DFT results

[r2SCAN+rVV10] F-43m ZnTe(100) on P4/nmm NaMgAs(001): work of separation = 0.67 J m-2, closest atomic contact across the interface = 2.46 Å, interface dipole potential step ΔV = 2.07 eV
[r2SCAN+rVV10 with HSE06 band edges] orthorhombic BaPdS2(010)/tetragonal NdOBr(001) heterojunction (remark: 4f levels left out): valence band offset ΔEv (positive if lower in NdOBr) = 3.40 eV, conduction band offset ΔEc (positive if lower in NdOBr) = -0.89 eV
[r2SCAN] GaN/amorphous Si0.8B0.2O1.9 interface (remark: a learned potential made the glass): mass density of the insulator = 2.177 g/cm³, gate dielectric optical permittivity ε_opt = 2.142
[r2SCAN+rVV10] bilayer with Cu2WS4 on top of WTe2: areal binding energy = 14.74 meV/Å², interlayer separation = 3.459 Å, potential step due to the interface dipole = 0.107 eV
[HSE06 with spin–orbit coupling] Al0.3125Ga0.6875As0.0625Sb0.9375/InP0.75As0.25 heterostructure grown on InP(001): conduction band offset ΔEc (positive if lower in Al0.3125Ga0.6875As0.0625Sb0.9375) = -0.726 eV, valence band offset ΔEv (positive if lower in InP0.75As0.25) = 0.940 eV, calculated energy gap of Al0.3125Ga0.6875As0.0625Sb0.9375 = 0.880 eV, calculated energy gap of InP0.75As0.25 = 1.094 eV
[r2SCAN+rVV10] film of hexagonal YGa2(10-11) on CuAl2-type FeSn2(100): work of separation = 2.18 J m-2, closest atomic contact across the interface = 2.40 Å, ΔΦ (YGa2 relative to FeSn2) = 0.18 eV
[r2SCAN+rVV10 with HSE06 band edges] L12 Ni3Si(110)/orthorhombic Al2TiO5(010) interface (remark: this method failed a lab check: a barrier's change between two metals on one substrate): Ec − EF at the interface = 0.62 eV, EF − Ev at the interface = 4.10 eV
[r2SCAN+rVV10] film of hexagonal Zr(0001) on hexagonal perovskite Ba5Nb4O15(0001) (remark: this method failed a lab check: work of separation): work of separation = 2.36 J m-2
[r2SCAN with HSE06 band edges] Yb on Si(001): Ec − EF at the interface = 0.08 eV, EF − Ev at the interface = 1.04 eV [experiment: Yb on Si (amorphous, a-Si:H): Schottky barrier for holes 0.98 eV (film, hydrogenated amorphous Si, p-type, no intentional insulating layer, dark I-V)]
[HSE06] I-42d ZnGeAs2(110) on F-43m GaAs(110) (remark: not checked against measurements): valence band offset ΔEv (positive if lower in GaAs) = 0.10 eV, conduction band offset ΔEc (positive if lower in GaAs) = -0.20 eV
[r2SCAN with HSE06 band edges] crystalline PtRu on amorphous HfO2 (remark: a learned potential made the glass; doubtful): EF − Ev at the interface = 2.853 eV
[HSE06] F-43m SiGe(110) on Fd-3m Ge(110), fit 2 (remark: this method missed its lab check): valence band offset ΔEv (positive if lower in Ge) = -0.37 eV, conduction band offset ΔEc (positive if lower in Ge) = -0.06 eV
[r2SCAN] interstitial H at the TiSi(001)/Si(111) interface, 1.95·10¹⁴ at./cm² (remark: an idealized interface; this method failed its lab check): dopant-induced shift of the electron Schottky barrier = -0.03 eV
[r2SCAN+rVV10] film of monoclinic Y2Si2O7(110) on orthorhombic InSbS3(001): work of separation = 0.35 J m-2, closest atomic contact across the interface = 2.24 Å, interface dipole potential step ΔV = -0.26 eV
[r2SCAN+rVV10] film of rock-salt HoAs(100) on cubic Fe4N(100): work of separation = 2.48 J m-2, closest atomic contact across the interface = 2.37 Å, ΔΦ (HoAs relative to Fe4N) = -0.14 eV
[r2SCAN+rVV10] film of hexagonal BeO(10-10) on rutile RuO2(101) (remark: this method missed its lab check): bulk static dielectric constant of the film material along the film normal = 6.71, surface-normal component of the film material's bulk electronic dielectric tensor = 2.95
[r2SCAN+rVV10] NiAl(110)/Zr-terminated CaZrO3(010) (orthorhombic perovskite structure) interface (remark: this method failed a lab check: a work of adhesion's change between two substrates): work of separation = 1.28 J m-2, adhesion work (no more than twice the surface energy of the metal) = 1.28 J m-2, contact angle = 111 °
[r2SCAN+rVV10] film of orthorhombic VB(001) on hexagonal WSe2(0001): closest atomic contact across the interface = 2.55 Å, interface dipole potential step ΔV = -0.02 eV
[r2SCAN] β-Ga2O3(100) with an IrSi overlayer: specific interfacial energy = 1.11 J m-2
[HSE06 with r2SCAN's spin-orbit shift] bilayer with WSi2N4 on top of MoSi2N4: calculated energy gap of MoSi2N4 = 2.396 eV, calculated energy gap of WSi2N4 = 2.730 eV
[r2SCAN] InAlAs2(001) with a PdCu3 overlayer: specific interfacial energy = 0.67 J m-2
[r2SCAN+rVV10] film of cubic YP(100) on fcc Cu(100): work of separation = 1.99 J m-2, closest atomic contact across the interface = 2.42 Å, ΔΦ (YP relative to Cu) = -0.60 eV
[r2SCAN] amorphous Al2O3 with a NbV overlayer (remark: a learned potential made the glass): separated-electrode WF = 3.839 eV, unrelaxed interfacial separation energy per unit area = 2.644 J m-2
[r2SCAN+rVV10] Pbcn Mo2C(101) on P42/nmc HfO2(101) (remark: this method failed a lab check: work of separation): work of separation = 1.88 J m-2